ScPd2Cu (space group I4/mmm) | DFT-r2SCAN | DOS within ~0.2 eV of EF 0.302 states/eV per atom | average Fermi velocity 6.832 10⁵ m/s
hexagonal MoW3C4 (space group P-6m2) | DFT-PBEsol | DOS within ~0.2 eV of EF 0.163 states/eV per atom | polycrystalline shear modulus in the Voigt-Reuss-Hill approximation 287.4 GPa | Hill Young's modulus EH 695.7 GPa | stiffness matrix element C11 717.9 GPa | stiffness matrix element C12 234.6 GPa | stiffness matrix element C13 188.6 GPa
(0 0 1) cubic Mn4GeS8 surface (space group F-43m), film thickness 9.3 Å | DFT-HSE06 | DOS within ~0.2 eV of EF 0.223 states/eV per atom | spin polarisation of the electronic states near the Fermi level 90.66 % | largest atomic spin magnetic moment 4.053 Bohr magnetons
(0 1 0) orthorhombic Mo3Nb2Si10 surface (space group Fmmm), film thickness 8.0 Å | HSE03 | DOS within ~0.2 eV of EF 0.339 states/eV per atom
CoAu2CuSn4 (space group P3m1), (11-20) surface, 4.1 Å film | DFT-HSE06 | DOS within ~0.2 eV of EF 0.360 states/eV per atom
AgNiO2 (silver nickelate), film with its surfaces parallel to the (100) planes, with a thickness of about 10 Å, orientation given in the ordered crystal's own axes | DFT (LDA) | DOS within ~0.2 eV of EF 0.543 states/eV per atom | spin polarisation of the electronic states near the Fermi level 5.33 % | largest atomic spin magnetic moment 0.552 Bohr magnetons
Hf3Zr3AuSb2 (space group P-62m), (10-10) surface, 20.0 Å film | DFT-PBEsol | DOS within ~0.2 eV of EF 0.881 states/eV per atom
RuCoNi2 (space group P-6m2), (11-20) surface, 3.8 Å film | DFT-r2SCAN | DOS within ~0.2 eV of EF 1.026 states/eV per atom | spin polarisation of the electronic states near the Fermi level -40.22 % | largest atomic spin magnetic moment 2.180 Bohr magnetons
(1 1 0) cubic Sn2Rh surface (space group Fm-3m), film thickness 11.2 Å | DFT-r2SCAN (remark: doubtful) | DOS within ~0.2 eV of EF 0.469 states/eV per atom
(1 0 0) tetragonal MoV2O6 surface (space group P42/mnm), film thickness 9.3 Å | DFT-r2SCAN | DOS within ~0.2 eV of EF 0.255 states/eV per atom | spin polarisation of the electronic states near the Fermi level 99.94 %
YPd2Ga, (100) film, about 7 Å thick | DFT (LDA) | DOS within ~0.2 eV of EF 0.625 states/eV per atom
(1 0 0) tetragonal Cu4Ti surface (space group I4/m), film thickness 11.6 Å | DFT-PBEsol | DOS within ~0.2 eV of EF 0.547 states/eV per atom
SrAu5Zn (space group I-4m2) | r2SCAN-L | DOS within ~0.2 eV of EF 0.362 states/eV per atom
hexagonal Au2ScMgSi2 (space group P-6m2) | DFT-HSE06 | DOS within ~0.2 eV of EF 0.263 states/eV per atom
Ni6Y2B, film with its surfaces parallel to the (111) planes, film thickness ~9 Å, plane indexed on the ordered lattice, La replacing the outermost Y atoms | DFT (LDA) | DOS within ~0.2 eV of EF 0.582 states/eV per atom
monoclinic Mo3TaS4Se4 (space group Pm), 2D sheet, 2-layer | BEEF-vdW | DOS within ~0.2 eV of EF 0.319 states/eV per atom
(0 1 0) orthorhombic In2Pt3Sb surface (space group Cmcm), film thickness 7.1 Å | DFT-PBEsol | DOS within ~0.2 eV of EF 0.330 states/eV per atom
(0 0 1) tetragonal Pd2Ta surface (space group I4/mmm), film thickness 12.5 Å | optB88-vdW | DOS within ~0.2 eV of EF 0.701 states/eV per atom
cubic HgYb (space group Pm-3m) | DFT-PBEsol (remark: doubtful) | DOS within ~0.2 eV of EF 2.098 states/eV per atom | average Fermi velocity 1.832 10⁵ m/s
(11-20) rhombohedral La2SbSe surface (space group R-3m), film thickness 4.4 Å | DFT-PBEsol (remark: doubtful) | DOS within ~0.2 eV of EF 0.706 states/eV per atom
TiAg2Cu3Al4 (space group Cm), (010) surface, 4.1 Å film | optPBE-vdW | DOS within ~0.2 eV of EF 0.605 states/eV per atom
(0 1 0) monoclinic AgCaSr surface (space group C2/m), film thickness 8.7 Å | DFT-r2SCAN | DOS within ~0.2 eV of EF 0.800 states/eV per atom
(11-20) rhombohedral Mo2Zr2C3 surface (space group R3m), film thickness 4.7 Å | r2SCAN+SOC | DOS within ~0.2 eV of EF 0.513 states/eV per atom
Y2Al (space group Pnma), (010) surface, 10.1 Å film | DFT-PBEsol | DOS within ~0.2 eV of EF 1.137 states/eV per atom